Simulation summary

rigid-ion Morse (force field) predicts that Zn₃MgO₄ (P3m1, trigonal) (-2.4% equibiaxial strain in (0001)) has a strain energy of 8.105 meV atom⁻¹ and a ⟨σ_∥⟩ (tension positive) of -4.790 GPa. PBEsol gives wurtzite-derived MgGeN₂ (-0.75% equibiaxial strain in (001)) a strain energy of 1.489 meV atom⁻¹ and a ⟨σ_∥⟩ (tension positive) of -2.600 GPa. SevenNet-0 (machine-learned potential) gives MgZnO2 (Cm) (-0.5% biaxial strain in the (010) plane) a strain energy of 0.325 meV atom⁻¹ and a ⟨σ_∥⟩ (tension positive) of -0.844 GPa. PET-MAD-S 1.6 (machine-learned potential) gives Al₃GaO₆ (Cm, monoclinic) (+0.75% equibiaxial strain in (001)) a strain energy of 1.353 meV atom⁻¹ and a ⟨σ_∥⟩ (tension positive) of 2.955 GPa. PET-OMat-S+D3(BJ) (machine-learned potential) predicts that Ga₃PAsSb (Imm2, orthorhombic) (+1% equibiaxial strain in (001)) has a strain energy of 1.389 meV atom⁻¹ and a ⟨σ_∥⟩ (tension positive) of 0.921 GPa. SevenNet-l3i5 (machine-learned potential) gives MnCdSeTe (Cm, monoclinic) (uniaxial strain ε = -1.5% along [100]) a strain energy of 0.704 meV atom⁻¹ and a uniaxial tensile stress (negative in compression) of -0.478 GPa. EAM (force field) predicts that PtAgCuAl (Pmmm) (+1% uniaxial strain along [010]) (remark: doubtful: it relaxed to a cell whose proportions differ from the given one's by over 8%) has a strain energy of 0.433 meV atom⁻¹ and a uniaxial tensile stress (negative in compression) of 0.954 GPa. SevenNet-0 (machine-learned potential) gives cubic SrSi₂ (+0.75% equibiaxial strain in (001)) a strain energy of -0.076 meV atom⁻¹ and a ⟨σ_∥⟩ (tension positive) of -0.084 GPa. PET-OMat-S (machine-learned potential) gives NiCoFe₂ (P4/mmm, tetragonal) (uniaxial strain ε = -1.5% along [100]) a strain energy of 0.751 meV atom⁻¹ and a uniaxial tensile stress (negative in compression) of -1.181 GPa. SevenNet-l3i5 (machine-learned potential) gives ZnMgSiO₄ (I2₁2₁2₁, orthorhombic) (under +3% shear between [010] and [100]) a strain energy of 2.099 meV atom⁻¹ and a shearing stress (τ) of 1.907 GPa. PBEsol gives SnSiGe₂ (Pmm2, orthorhombic) (-3% equibiaxial strain in (010)) a strain energy of 19.57 meV atom⁻¹ and a ⟨σ_∥⟩ (tension positive) of -4.111 GPa. PET-OMAD-S+D3(BJ) (machine-learned potential) predicts that ZrHfO₄ (Cmmm, orthorhombic) (uniaxial strain ε = +1% along [001]) has a strain energy of 1.328 meV atom⁻¹ and a uniaxial tensile stress (negative in compression) of 3.474 GPa. PET-OMat-S (machine-learned potential) predicts that Ba4MgZnAs4 (I222) (-2.25% biaxial strain in the (001) plane, other dimensions held) has a strain energy of 9.194 meV atom⁻¹ and a ⟨σ_∥⟩ (tension positive) of -2.172 GPa. SevenNet-l3i5 (machine-learned potential) predicts that NiCoFe (P3m1, trigonal) ([0001] axis strained by +3%, remaining dimensions unchanged) has a strain energy of 14.06 meV atom⁻¹ and a uniaxial tensile stress (negative in compression) of 12.77 GPa. SevenNet-0 (machine-learned potential) gives 2H-CoAgO₂ (+0.75% equibiaxial strain in (0001)) a strain energy of 0.980 meV atom⁻¹ and a ⟨σ_∥⟩ (tension positive) of 1.764 GPa. SevenNet-0+D3(BJ) (machine-learned potential) predicts that CrMoS₄ (P-6m2, hexagonal) (-1.2% equibiaxial strain in (0001)) has a strain energy of 3.790 meV atom⁻¹ and a ⟨σ_∥⟩ (tension positive) of -3.290 GPa.